We ran PBEsol on He(i) migration in fluorite-type cobalt disilicide (space group Fm-3m) (path: the lowest for long-range travel) (remark: not checked against measurements) and found that its lowest principal value of the elastic dipole difference, saddle point minus orientation-averaged ground state (positive = expansive) is 7.7 eV, its intermediate principal component of the activation elastic dipole, saddle point minus orientation-averaged ground state (positive if it expands the crystal) is 8.2 eV and its ΔP_max, largest principal elastic dipole of the transition state after subtracting the orientation-averaged ground-state dipole (positive for dilatation of the crystal) is 10.8 eV.
We ran vdW-DF2 on HCHO adsorbed on bare Mo(110) (coverage 0.89 per nm², intact) and found that its min. d(O–Mo), adsorbate O to surface Mo is 2.14 Å.
When cleavage of the IrHF2–H bond in gas-phase IrH2F2 is calculated with r²SCAN-D4//ωB97X-D3(BJ) (remark: not checked against measurements), the bond cleavage energy at 0 K is 2.55 eV.
When single-atom N adsorbate on the mixed Co+Si termination of CoSi(100) is calculated with r²SCAN+rVV10//rev-vdW-DF2 (remark: the same calculation in rev-vdW-DF2 missed its lab check; the energy of spin polarization is rev-vdW-DF2's; the slab's lower magnetic state isn't used), the formation energy ΔEf with respect to gaseous NH3 and H2 is 0.77 eV.